First-principles data

We ran TASK on r2SCAN+rVV10 geometries on HfS₂ (P-3m1) with 5.56% Br substitution for S (1.7×10²¹ cm⁻³) (bulk layered crystal, periodic array of neutral dopants, at the undoped r2SCAN+rVV10 lattice, no spin-orbit coupling) (remark: not checked against measurements) and found that its VBM energy of the doped crystal relative to the pristine VBM, after alignment at the host cores is -0.130 eV, its spectral weight retained by the valence band edge is 92 %, its Br contribution to the valence band maximum is 2.1 %, its minority-spin VBM minus majority-spin VBM is 0.000 eV, its doping-induced conduction band edge shift (aligned at the host cores) is -0.050 eV and its spectral weight retained by the conduction band edge is 96 %.
When AlP (F-43m) at 6.25% Zn occupancy of the Al site (1.5×10²¹ Zn atoms per cm³) (periodic array of neutral dopants, at the undoped r2SCAN lattice, no spin-orbit coupling) is calculated with r2SCAN (remark: not checked against measurements), the VBM energy of the doped crystal relative to the pristine VBM, after alignment at the host cores is 0.190 eV, the spectral weight retained by the valence band edge is 89 %, the Zn contribution to the valence band maximum is 5.3 %, the doping-induced conduction band edge shift (aligned at the host cores) is 0.133 eV, the spectral weight retained by the conduction band edge is 98 % and the Zn contribution to the conduction band minimum is 2.7 %.
We ran TASK on r2SCAN geometries on I-doped wurtzite CdS (P6₃mc) with I on 2.78% of the S sites (5.5×10²⁰ cm⁻³) (periodic array of neutral dopants, at the undoped r2SCAN+rVV10 lattice, no spin-orbit coupling) (remark: not checked against measurements) and found that its VBM energy of the doped crystal relative to the pristine VBM, after alignment at the host cores is -0.014 eV, its spectral weight retained by the valence band edge is 96 %, its I contribution to the valence band maximum is 0.7 %, its doping-induced conduction band edge shift (aligned at the host cores) is -0.057 eV, its spectral weight retained by the conduction band edge is 99 % and its I contribution to the conduction band minimum is 0.7 %.
When AlSb (F-43m) with S replacing 3.12% of the Sb atoms (5.4×10²⁰ cm⁻³) (periodic array of neutral dopants, at the undoped r2SCAN+rVV10 lattice, no spin-orbit coupling) is calculated with r2SCAN (remark: not checked against measurements; its carriers are neither clearly free nor bound), the VBM energy of the doped crystal relative to the pristine VBM, after alignment at the host cores is -0.052 eV, the spectral weight retained by the valence band edge is 95 % and the S contribution to the valence band maximum is 0.6 %.
We ran LAK on r2SCAN geometries on AlAs (F-43m) with Si on 1.56% of the Al sites (3.4×10²⁰ cm⁻³) (periodic array of neutral dopants, at the undoped r2SCAN lattice, no spin-orbit coupling) (remark: not checked against measurements) and found that its VBM energy of the doped crystal relative to the pristine VBM, after alignment at the host cores is -0.014 eV, its spectral weight retained by the valence band edge is 99 %, its Si contribution to the valence band maximum is 0.1 %, its doping-induced conduction band edge shift (aligned at the host cores) is -0.038 eV, its spectral weight retained by the conduction band edge is 97 % and its Si contribution to the conduction band minimum is 3.5 %.
When the Ia-3 phase of In₂O₃ with thallium incorporated at 1.56% of its indium sites (4.8×10²⁰ dopants per cm³) (periodic array of neutral dopants, site beside 6 O, at the undoped r2SCAN lattice, site symmetry 2, no spin-orbit coupling) is calculated with LAK on r2SCAN geometries (remark: not checked against measurements; another form is close in energy, and other methods may prefer it), the VBM energy of the doped crystal relative to the pristine VBM, after alignment at the host cores is 0.004 eV, the spectral weight retained by the valence band edge is 99 %, the Tl contribution to the valence band maximum is 0.9 %, the doping-induced conduction band edge shift (aligned at the host cores) is -0.040 eV, the spectral weight retained by the conduction band edge is 99 % and the Tl contribution to the conduction band minimum is 2.4 %.
When P-4m2 GaAlAs₂ with 6.8×10²⁰ Se atoms/cm³ occupying 3.12% of the As positions (ordered alloy, periodic array of neutral dopants, at the undoped r2SCAN lattice, no spin-orbit coupling) is calculated with LAK on r2SCAN geometries (remark: not checked against measurements), the VBM energy of the doped crystal relative to the pristine VBM, after alignment at the host cores is -0.068 eV, the spectral weight retained by the valence band edge is 98 %, the Se contribution to the valence band maximum is 1.4 %, the doping-induced conduction band edge shift (aligned at the host cores) is -0.073 eV, the spectral weight retained by the conduction band edge is 96 % and the Se contribution to the conduction band minimum is 2.4 %.
When P-4m2 GaAlAs₂ with 3.4×10²⁰ Mg atoms/cm³ occupying 3.12% of the Al positions (ordered alloy, periodic array of neutral dopants, at the undoped r2SCAN lattice, no spin-orbit coupling) is calculated with LAK on r2SCAN geometries (remark: not checked against measurements), the VBM energy of the doped crystal relative to the pristine VBM, after alignment at the host cores is 0.053 eV, the spectral weight retained by the valence band edge is 94 %, the Mg contribution to the valence band maximum is 0.5 %, the doping-induced conduction band edge shift (aligned at the host cores) is 0.020 eV, the spectral weight retained by the conduction band edge is 99 % and the Mg contribution to the conduction band minimum is 0.0 %.
When InGaZnO₄ (R3m) with [Tl_Zn] = 7.7×10²⁰ cm⁻³ (6.25% of all Zn sites) (crystal with Ga and Zn in separate layers, periodic array of neutral dopants, at the undoped r2SCAN lattice, no spin-orbit coupling) is calculated with r2SCAN (remark: not checked against measurements), the VBM energy of the doped crystal relative to the pristine VBM, after alignment at the host cores is -0.051 eV, the spectral weight retained by the valence band edge is 94 %, the Tl contribution to the valence band maximum is 0.3 %, the doping-induced conduction band edge shift (aligned at the host cores) is -0.181 eV, the spectral weight retained by the conduction band edge is 93 % and the Tl contribution to the conduction band minimum is 6.9 %.
We ran LAK on r2SCAN geometries on AlAs (F-43m) with Zn replacing 1.56% of the Al atoms (3.4×10²⁰ cm⁻³) (periodic array of neutral dopants, at the undoped r2SCAN lattice, no spin-orbit coupling) (remark: not checked against measurements) and found that its VBM energy of the doped crystal relative to the pristine VBM, after alignment at the host cores is 0.088 eV, its spectral weight retained by the valence band edge is 85 %, its Zn contribution to the valence band maximum is 3.5 %, its doping-induced conduction band edge shift (aligned at the host cores) is 0.031 eV, its spectral weight retained by the conduction band edge is 99 % and its Zn contribution to the conduction band minimum is 0.5 %.
When O-doped GaAlAs₂ (P-4m2, 1.4×10²¹ cm⁻³, 6.25% of As sites substituted) (ordered alloy, periodic array of neutral dopants, at the undoped r2SCAN lattice, site symmetry mm2, no spin-orbit coupling) is calculated with r2SCAN (remark: not checked against measurements; another form is close in energy, and other methods may prefer it), the VBM energy of the doped crystal relative to the pristine VBM, after alignment at the host cores is -0.158 eV, the spectral weight retained by the valence band edge is 79 %, the O contribution to the valence band maximum is 1.8 % and the minority-spin VBM minus majority-spin VBM is 0.025 eV.
We ran r2SCAN on wurtzite CdS (P63mc) with In on 6.25% of the Cd sites (1.2×10²¹ cm⁻³) (periodic array of neutral dopants, at the undoped r2SCAN+rVV10 lattice, no spin-orbit coupling) (remark: not checked against measurements) and found that its VBM energy of the doped crystal relative to the pristine VBM, after alignment at the host cores is -0.047 eV, its spectral weight retained by the valence band edge is 92 %, its In contribution to the valence band maximum is 0.2 %, its doping-induced conduction band edge shift (aligned at the host cores) is -0.226 eV, its spectral weight retained by the conduction band edge is 91 % and its In contribution to the conduction band minimum is 15 %.
When Si3Ge (P-4m2) with Bi on 1.56% of the Ge sites (1.9×10²⁰ cm⁻³) (ordered alloy, periodic array of neutral dopants, at the undoped r2SCAN lattice, no spin-orbit coupling) is calculated with LAK on r2SCAN geometries (remark: not checked against measurements), the VBM energy of the doped crystal relative to the pristine VBM, after alignment at the host cores is -0.006 eV, the spectral weight retained by the valence band edge is 100 %, the Bi contribution to the valence band maximum is 0.5 %, the doping-induced conduction band edge shift (aligned at the host cores) is -0.079 eV, the spectral weight retained by the conduction band edge is 92 % and the Bi contribution to the conduction band minimum is 4.8 %.
When InGaZnO₄ (R3m) with [Si_Ga] = 4.9×10²⁰ cm⁻³ (4% of all Ga sites) (crystal with Ga and Zn in separate layers, periodic array of neutral dopants, at the undoped r2SCAN lattice, no spin-orbit coupling) is calculated with LAK on r2SCAN geometries (remark: not checked against measurements), the VBM energy of the doped crystal relative to the pristine VBM, after alignment at the host cores is -0.020 eV, the spectral weight retained by the valence band edge is 96 %, the Si contribution to the valence band maximum is 0.0 %, the doping-induced conduction band edge shift (aligned at the host cores) is -0.025 eV, the spectral weight retained by the conduction band edge is 100 % and the Si contribution to the conduction band minimum is 0.5 %.
We ran TASK on r2SCAN geometries on InGaZnO4 (R3m) with Mn on 11.1% of the Ga sites (1.4×10²¹ cm⁻³) (crystal with Ga and Zn in separate layers, periodic array of neutral dopants, at the undoped r2SCAN lattice, no spin-orbit coupling) (remark: not checked against measurements) and found that its VBM energy of the doped crystal relative to the pristine VBM, after alignment at the host cores is 0.032 eV, its spectral weight retained by the valence band edge is 75 %, its Mn contribution to the valence band maximum is 7.8 %, its minority-spin VBM minus majority-spin VBM is -0.120 eV, its doping-induced conduction band edge shift (aligned at the host cores) is 0.112 eV and its spectral weight retained by the conduction band edge is 97 %.
When ZnSe (F-43m) with Li on 1.56% of the Zn sites (3.4×10²⁰ cm⁻³) (periodic array of neutral dopants, at the undoped r2SCAN lattice, no spin-orbit coupling) is calculated with r2SCAN (remark: not checked against measurements), the VBM energy of the doped crystal relative to the pristine VBM, after alignment at the host cores is 0.033 eV, the spectral weight retained by the valence band edge is 97 %, the Li contribution to the valence band maximum is 0.3 %, the doping-induced conduction band edge shift (aligned at the host cores) is 0.052 eV, the spectral weight retained by the conduction band edge is 98 % and the Li contribution to the conduction band minimum is 0.1 %.